Simulation summary

Compound & System & Functional & Remark & Half the slab's total excess 2D stress along the 4.30 Å lattice vector (tensile positive) [N/m] & Excess stress per surface transverse to the 4.30 Å cell edge (positive values tensile) [N/m] & Magnitude of the excess stress σ$_{xy}$ per face (x along the 4.30 Å cell edge) [N/m] \\
\hline
a free-standing (001) film of 2 cation layers cut from α-PbO2-type (Pbcn) GeO2 & indexed on a 4.3 × 5.3 × 4.8 Å cell, bare & r²SCAN+rVV10 & not checked against measurements; the film left that phase as it relaxed, and what it became depends on the search & -2.29 & -7.08 & 0.00 \\